Computed values

With r²SCAN, we obtain for As substituting for Ge (AsGe) (site 2 of 3) in Y2CuNi3Ge4 (P-4m2) (1 in 12) a lattice constant a of 4.076 Å, a lattice parameter c of 9.620 Å, a mean dopant–neighbour distance over the 4 closest atoms of 2.336 Å and a change in cell volume per atom of 0.207 %.
With PET-OMat-S (machine-learned potential), we obtain for the (111) surface plane of La6NiSn2 (Fm-3m) (17.6 Å film) a surface formation energy of 0.48 J/m^2.
With PBEsol, we obtain for a neutral Ca vacancy (VCa) in CaIr2Ge2 (I4/mmm) (25-atom cell) an electronic density of states near the Fermi level (within about 0.4 eV) of 0.346 states/eV per atom.
With r²SCAN, we obtain for the (110) surface plane of Y2CoAl (P4/mmm) (9.6 Å film) a mean nearest-neighbour distance of 2.921 Å, a film thickness t from the outermost nuclear positions of 7.565 Å and a min. internuclear distance of 2.791 Å.
Calculations on the (001) surface plane of BaCuAs (P2_13) (16.5 Å film) with HSE06 yield a computed direct band gap of 1.520 eV.
With PBEsol, we obtain for VMo6 (C2/m) a cell volume per atom of 14.9 Å³/atom.
Calculations on SrAg2SnS4 (I222) with PBEsol yield a bulk modulus K of 44 GPa.
Calculations on Ga substituting for Zn (GaZn) (site 1 of 3) in Sr4Zn3Si (Pmm2) (1 in 12) with SCAN+rVV10 yield an electronic density of states near the Fermi level (within about 0.4 eV) of 0.698 states/eV per atom.
With LDA, we obtain for Sb substituting for S (site 1 of 5) in Mo4S5Se3 (P3m1) (6.67% Sb) a computed E_gap (HOMO-LUMO) of 0.000 eV.
Calculations on GeSbSe (C2/m) with r²SCAN+rVV10 (remark: doubtful: it includes the strain energy of another functional's geometry) yield a formation energy from the elements of -0.09 eV per atom.
Calculations on Pb substituting for Al (site 1 of 2) in D022 VAl3 (I4/mmm) (1 in 27) with r²SCAN+SOC yield a substitutional energy of 2.58 eV.
With HSE06, we obtain for InGa7P6Sb2 (Pm) a computed max. energy gap near EF of 1.119 eV and a computed E_gap (HOMO-LUMO) of 1.119 eV.
Calculations on the (001) surface plane of GdAg2 (I4/mmm) (13.9 Å film) with HSE06 yield a workfunction of 4.32 eV.
With HISS, we obtain for the (100) surface of MgGa2Al2 (I4/mmm) (4.1 Å film) (remark: doubtful: it includes the strain energy of another functional's geometry) a surface formation energy of 0.86 J/m^2.
Calculations on the (010) surface plane of Cd4HgS3Te2 (Cm) (8.6 Å film) with r²SCAN yield a VBM depth below vacuum of 5.81 eV.
With LDA, we obtain for the (11-20) surface plane of Cd4ZnSeTe4 (R3m) (6.7 Å film) a VBM depth below vacuum of 5.56 eV.